{"compound": "tetragonal BaTa₄O₆(1 0 0)", "space_group": "P4/mmm", "method": "r²SCAN", "surface energy [J/m^2]": 1.55}
{"compound": "tetragonal Bi₂OSe₂", "space_group": "P4/nmm", "method": "r2SCAN+rVV10", "net magnetization [μB/atom]": 0.00}
{"compound": "rhombohedral ZnSn(BO₃)₂", "space_group": "R-3", "method": "HSE06", "theoretical smallest direct gap [eV]": 5.63, "theoretical fundamental gap including spin–orbit effects [eV]": 5.22}
{"compound": "triclinic MgMo₂O₂(PO₄)₂", "space_group": "P1", "method": "r2SCAN+U", "mass per unit volume [g cm⁻³]": 3.87, "energy relative to the most stable decomposition products [meV per atom]": 38}
{"compound": "orthorhombic Sc₂CoSn₆(1 3 0)", "space_group": "Cmmm", "system": "nonmagnetic calculation", "method": "r²SCAN", "surface energy [J/m^2]": 0.85}
{"compound": "monoclinic InGa₂Te₃", "space_group": "C2/m", "method": "HSE06", "theoretical band gap [eV]": 1.62}
{"compound": "triclinic Ge(CH₅PO₃N₂)₃(HPO₃)(NH₂)₂", "space_group": "P1", "method": "HSE06+D3", "E_f [eV per atom]": -0.92}
{"compound": "cubic spinel zinc gallate", "method": "QSGW with the vertex", "bandgap E_g (QSGW + vertex) [eV]": 5.94, "minimum vertical gap E_g,dir at the vertex-corrected QSGW level [eV]": 6.16}
{"compound": "Ti3NbN2", "space_group": "Cmcm", "method": "HSE06", "theoretical band gap [eV]": 0.00}
{"compound": "hexagonal diplatinum silicide(11-21)", "method": "RPBE", "RPBE adsorption energy of CO [eV]": -1.374}
{"compound": "tetragonal Li₂CdSiTe₄", "space_group": "I-4", "method": "r2SCAN+rVV10", "mass per unit volume [g cm⁻³]": 4.51, "energy relative to the most stable decomposition products [meV per atom]": 5, "atomization energy per atom [eV per atom]": 3.02}
{"compound": "monoclinic Ba₂Mg₁₆Ga", "space_group": "C2/m", "method": "r²SCAN", "cell volume per atom [A^3/atom]": 25.9}
{"compound": "orthorhombic LaAuTl₂", "space_group": "Cmcm", "method": "r2SCAN+rVV10", "bulk elastic modulus [GPa]": 71}
{"compound": "triclinic W₇TeO₂₄", "space_group": "P1", "method": "r²SCAN", "E_f [eV per atom]": -2.13}
{"compound": "trigonal BiSiTe₃", "space_group": "P-31m", "method": "r2SCAN+rVV10", "mass per unit volume [g cm⁻³]": 6.09, "energy relative to the most stable decomposition products [meV per atom]": -37, "atomization energy per atom [eV per atom]": 3.17}
{"compound": "rhombohedral Y₄Mg₃In", "space_group": "R-3m", "method": "r²SCAN", "E_f [eV per atom]": -0.27}